PBE predicts that K2NaCl3 in I4/mmm has an a-axis length of 4.397 Å, a c-axis length of 18.38 Å, a density ρ of 1.940 g/cm3, a mean NN distance of 2.976 Å and a mean interatomic distance between sodium and its 6 nearest neighbouring atoms of 3.042 Å.

PBE predicts that neutral aluminum on the antimony site in In3AlP3Sb in Amm2 (32-atom cell, from the pure elements) has an E_f of 2.18 eV.

PBEsol predicts that a neutral Ti vacancy in TiTaAl6 in P4/mmm (32-atom cell) has an average DOS within approximately ±0.4 eV of the Fermi level of 0.318 states/eV per atom.

PBEsol predicts that the (100) face of FeTeSe in Pmn21 (5.6 Å film) (remark: doubtful: it includes the strain energy of another functional's geometry) has a surface energy per unit area of 1.11 J m-2.

PBEsol predicts that ZnGeTe3 in Pm has a mean interatomic distance between zinc and its 5 nearest neighbouring atoms of 2.796 Å.

PBE gives the (100) face of MgGaN in P4/nmm (4.8 Å film) an average DOS within approximately ±0.2 eV of the Fermi level of 0.137 states/eV per atom.

PBE gives the (001) face of B27-TiB (6.7 Å film) (remark: doubtful: it includes the strain energy of another functional's geometry) a surface energy per unit area of 3.14 J m-2.

PBE gives the (100) face of RhGe in Pnma (5.7 Å film) a surface energy per unit area of 1.87 J m-2.